DFT results

PBE0-D3(BJ)//ωB97X-D3(BJ) gives the electron-induced heterolytic cleavage BF(NH3) → B(NH3)⁺ + F⁻ in the gas phase (remark: not checked against measurements) a thermochemical threshold energy at 0 K of 9.88 eV. r2SCAN+rVV10 gives In/Ta co-substituted anatase TiO2 with 4 In and 4 Ta on the Ti sublattice per 8 f.u. (lowest-energy arrangement identified, zero stress, space group P2/c) (remark: not checked against measurements) a share of O in the valence band edge of 0.96, a share of Ta in the conduction band edge of 0.62, a share of In in the conduction band edge of 0.31 and a share of O in the conduction band edge of 0.07.